Ca2W3O8 (Cm), electrons; r²SCAN+U + spin-orbit coupling; Seebeck coefficient at 300 K (doping 1e+18 per cm³): -757 μV/K; Seebeck coefficient at 300 K (doping 1e+19 per cm³): -559 μV/K; Seebeck coefficient at 300 K (doping 1e+20 per cm³): -361 μV/K; Seebeck coefficient at 300 K (doping 1e+21 per cm³): -166 μV/K
Zr2O(AsO4)2 (C2/m), holes; HSE06 + spin-orbit coupling; Seebeck coefficient at 300 K (doping 1e+18 per cm³): 702 μV/K; Seebeck coefficient at 300 K (doping 1e+19 per cm³): 504 μV/K; Seebeck coefficient at 300 K (doping 1e+20 per cm³): 306 μV/K; Seebeck coefficient at 300 K (doping 1e+21 per cm³): 117 μV/K
Mg3HgS4 (Pmn21), free carriers (electrons); r²SCAN + spin-orbit coupling; Seebeck coefficient at 300 K (doping 1e+18 per cm³): -340 μV/K; Seebeck coefficient at 300 K (doping 1e+19 per cm³): -158 μV/K; Seebeck coefficient at 300 K (doping 1e+20 per cm³): -45 μV/K
MgGaAlSe4 (I-4), free carriers (electrons); HSE06 + spin-orbit coupling; Seebeck coefficient at 300 K (doping 1e+18 per cm³): -308 μV/K; Seebeck coefficient at 300 K (doping 1e+19 per cm³): -132 μV/K; Seebeck coefficient at 300 K (doping 1e+20 per cm³): -37 μV/K